formula & system & functional & remark & result \\
\hline
amorphous Si3N4 with 4.3 NH2 and 4.3 NH per nm², carrying the product of N-H* + CoCp2 → N-Co(C5H5)* + CpH & reaction Co(C5H5)* + H2 → CoH(C5H5)* + H* (with that H on an atom that held the fragment), slab cell with a surface area of 1.16 nm² & optB88-vdW//r2SCAN+rVV10 & not checked against measurements; its edge-sharing tetrahedra may be unusually reactive; one patch of a glass that a learned potential made; the precursor's own reaction is doubtful; the reference surface relaxed to a lower form; the slab has a lower form & transition-state energy relative to the separated reactants 0.54 eV; reaction energy from the separated reactants to the adsorbed products, with the surface annealed -0.48 eV \\
amorphous HfO$_{2}$ with 6.7 OH sites per square nanometer on which Ru(dmbd)(CO)$_{3}$ has released CO to leave adsorbed Ru(dmbd)(CO)$_{2}$ & reaction Ru(dmbd)(CO)2* + H2 → Ru(dmbd)(CO)2(H2) (which leaves the surface), lateral cell area 1.19 nm², under 10 Pa of gas & transition-state theory on optB88-vdW//r2SCAN+rVV10 & not checked against measurements; one patch of a glass that a learned potential made; the precursor's own reaction is doubtful & log₁₀ of the net reaction rate per surface site (s⁻¹) at 150 °C, side reactions ignored -3.2; log₁₀ of the net reaction rate per surface site (s⁻¹) at 250 °C, side reactions ignored -1.5; log₁₀ of the net reaction rate per surface site (s⁻¹) at 350 °C, side reactions ignored -0.5; log₁₀ of the net reaction rate per surface site (s⁻¹) at 450 °C, side reactions ignored 0.2 \\
bare Ru(0001) surface relative to amorphous Ta$_{2}$O$_{5}$ with 4.7 OH nm⁻² & initial uptake of (1,3-cyclohexadiene)(p-cymene)ruthenium with no inhibitor, precursor pressure at the surface 10 Pa & transition-state theory on r2SCAN+rVV10 (no better than guessing on published processes) & this method missed its lab check on sticking probabilities; first steps on ideal surfaces, not a film's selectivity; one patch of a glass that a learned potential made; the limits are for a further step that takes 1 s or no time; the slab has a lower form; this approach missed its lab check on selectivity; uptake on Ru(0001) may be too high; uptake on Ta2O5 may be too low & lower limit of log10 of the uptake-rate ratio Ru(0001)/Ta$_{2}$O$_{5}$ at 150 °C 0.0; lower limit of log10 of the uptake-rate ratio Ru(0001)/Ta$_{2}$O$_{5}$ at 250 °C 2.1; lower limit of log10 of the uptake-rate ratio Ru(0001)/Ta$_{2}$O$_{5}$ at 350 °C 2.9; maximum log10 ratio of uptake rates, Ru(0001) over Ta$_{2}$O$_{5}$, at 150 °C (upper bound) 8.9; maximum log10 ratio of uptake rates, Ru(0001) over Ta$_{2}$O$_{5}$, at 250 °C (upper bound) 11.2; maximum log10 ratio of uptake rates, Ru(0001) over Ta$_{2}$O$_{5}$, at 350 °C (upper bound) 12.7 \\
model native oxide of Mo: a-MoO$_{3}$, 4.1 OH nm⁻² & reaction Hf(MeCp)2Me2 → C14H19Hf* + H* (by C-H scission; Hf(MeCp)2Me2 = dimethylbis(methylcyclopentadienyl)hafnium), lateral cell area 1.46 nm², under 10 Pa of gas & transition-state theory on optB88-vdW//r2SCAN+rVV10 & r2SCAN+rVV10 missed its lab check on sticking probabilities; a higher saddle may lie on the way; an unconfirmed saddle; an upper limit; one patch of a glass that a learned potential made; with estimated vibrations & log10 of the forward rate constant from the adsorbed state (s⁻¹) at 250 °C -4.2 \\
bare Cu(111) surface & reaction Ru(tmm)(CO)3 → Ru(tmm)(CO)2* + CO* (Ru(tmm)(CO)3 = tricarbonyl(trimethylenemethane)ruthenium) at a full inhibitor layer of butyl(dimethylamino)dimethylsilane (bound by SiMe2(nBu)(NMe2) → SiC8H20N* + ½ H2; 1.3 per nm²), less one molecule per cell,, lateral cell area 1.48 nm², under 10 Pa of gas & transition-state theory on optB88-vdW//r2SCAN+rVV10 & not checked against measurements; with estimated vibrations & Arrhenius activation energy of the surface reaction starting from the adsorbed state at 250 °C 0.55 eV; log10 of the forward rate constant from the adsorbed state (s⁻¹) at 250 °C 7.8; log10(k_−1/s⁻¹) for the reverse step at 250 °C 1.9; base-10 logarithm of the per-site forward rate in s⁻¹ at 250 °C, assuming no reverse reaction 0.2 \\
clean TiN(100) & bis(ethylcyclopentadienyl)ruthenium adsorbed on a full inhibitor layer of pentanenitrile (bound by BuCN → C5H8N* + ½ H2; 2.8 per nm²), less one molecule per cell,, slab cell with a surface area of 1.78 nm² & optB88-vdW//r2SCAN+rVV10 & not checked against measurements; its electronic state is in doubt & energy of molecular adsorption, with negative values meaning bound -1.61 eV \\
amorphous SiO2 with 4.1 OH per nm² & reaction OH* + Si(OH)(OtBu)3 → C12H27O4Si* + H2O (Si(OH)(OtBu)3 = tris(tert-butoxy)(hydroxy)silane) at a full inhibitor layer of (dimethylamino)trimethylsilane (bound by SiMe3(NMe2) + H* → SiC3H9* + C2H7N; 2.8 per nm²), less one molecule per cell,, 1.45 nm² cell, gas at 10 Pa & transition-state theory on HSE06-D3(BJ)//r2SCAN+rVV10 & not checked against measurements; one patch of a glass that a learned potential made; the slab has a lower form; with estimated vibrations & Arrhenius activation energy of the surface reaction starting from the adsorbed state at 250 °C 1.56 eV; log10 of the forward rate constant from the adsorbed state (s⁻¹) at 250 °C -2.6; log10(k_−1/s⁻¹) for the reverse step at 250 °C 7.7; Arrhenius activation energy for desorption of the gaseous product at 250 °C 0.13 eV; log10 of the rate coefficient for desorption of the gaseous product in s⁻¹ at 250 °C 10.8; base-10 logarithm of the reactive sticking coefficient, 250 °C -13.7 \\
bare Ru(0001) surface & HfCl4 adsorbed on a full inhibitor layer of butyl(dimethylamino)dimethylsilane (bound by SiMe2(nBu)(NMe2) → SiC8H20N* + ½ H2; 1.9 per nm²), less one molecule per cell,, slab cell with a surface area of 1.57 nm² & r2SCAN+rVV10 & - & closest Cl···Ru contact, Cl of the molecule to Ru of the surface 2.50 angstrom; closest Hf···Ru contact, Hf of the molecule to Ru of the surface 2.50 angstrom; precursor Hf height above the top non-hydrogen atom of the undisturbed layer -4.6 angstrom; sum of the Bader net atomic charges over the adsorbed molecule -0.54 e \\